{"formula": "HfMoW2Si4", "sg": "Pmmm", "xc": "rMS-RPBEl", "electronic density of states near the Fermi level (within about 0.2 eV) [states/eV per atom]": 0.574}
{"formula": "FeTi2Si2", "sg": "P4/mbm", "case": "on the lattice of FeTi2Ge2", "xc": "r²SCAN", "electronic density of states near the Fermi level (within about 0.2 eV) [states/eV per atom]": 0.486, "spin polarisation of the electronic states near the Fermi level [%]": -7.72, "maximum spin magnetic moment on a single atom [μB]": 2.632}
{"formula": "D019 WIr3", "xc": "mBEEF", "electronic density of states near the Fermi level (within about 0.2 eV) [states/eV per atom]": 0.513}
{"formula": "SrAuCu4", "sg": "P-6m2", "xc": "GGA-PBEsol", "electronic density of states near the Fermi level (within about 0.2 eV) [states/eV per atom]": 0.453}
{"formula": "CrCo5", "sg": "Amm2", "xc": "GGA-PBEsol", "remark": "doubtful", "electronic density of states near the Fermi level (within about 0.2 eV) [states/eV per atom]": 1.138, "spin polarisation of the electronic states near the Fermi level [%]": -13.43, "maximum spin magnetic moment on a single atom [μB]": 1.345, "energy relative to the Cmmm phase [meV atom⁻¹]": -10.25}
{"formula": "tetragonal diplatinum silicide", "case": "+2% uniaxial strain along [110], other dimensions held", "xc": "HSE", "electronic density of states near the Fermi level (within about 0.2 eV) [states/eV per atom]": 0.216, "average Fermi velocity [10⁵ m/s]": 12.08, "elastic strain energy [meV atom⁻¹]": 8.417, "longitudinal stress in uniaxial tension (+) or compression (−) [GPa]": 8.539}
{"formula": "La2Pd2Sn", "sg": "P4/mbm", "case": "on the lattice of U2Pd2Sn", "xc": "PBEsol+SOC", "electronic density of states near the Fermi level (within about 0.2 eV) [states/eV per atom]": 0.615}
{"formula": "Zr4HgC2Bi", "sg": "P-6m2", "xc": "HSE", "electronic density of states near the Fermi level (within about 0.2 eV) [states/eV per atom]": 0.354}
{"formula": "Nb3CrC3", "sg": "R3m", "case": "+1.5% biaxial strain in the (0001) plane", "xc": "r²SCAN-L", "electronic density of states near the Fermi level (within about 0.2 eV) [states/eV per atom]": 0.387}
{"formula": "CaFe2C2", "sg": "I4/mmm", "case": "at 4 GPa", "xc": "MS2", "electronic density of states near the Fermi level (within about 0.2 eV) [states/eV per atom]": 0.517}
{"formula": "LuWF6", "sg": "Fm-3m", "case": "on the lattice of ScWF6", "xc": "r²SCAN", "electronic density of states near the Fermi level (within about 0.2 eV) [states/eV per atom]": 1.590, "elastic stiffness c11 [GPa]": 357.6, "elastic stiffness c12 [GPa]": 38.80, "elastic stiffness c44 [GPa]": -23.19}
{"formula": "Hf2VSe4Te2", "sg": "Cm", "xc": "r²SCAN+D3(BJ)", "electronic density of states near the Fermi level (within about 0.2 eV) [states/eV per atom]": 0.285, "spin polarisation of the electronic states near the Fermi level [%]": 53.80, "maximum spin magnetic moment on a single atom [μB]": 1.708}